Crystal	Symmetry	Functional	Result
B2PSb	C2/m	HSE06	lowest optical-branch frequency at the BZ center (negative for an imaginary mode) -215.1 1/cm
Ti-Ta-Cu compound TiTaCu2	P2/m	PBEsol	incompressibility 151 GPa
calcium lead molybdenum oxide CaPbMo2O8	I-4	PET-OMAD-S (machine-learned potential)	incompressibility 73 GPa
niobium telluride Nb2Te	P4/nmm	LDA	near-Fermi-level density of states (DOS, window half-width ≈ 0.2 eV) 0.768 states/eV per atom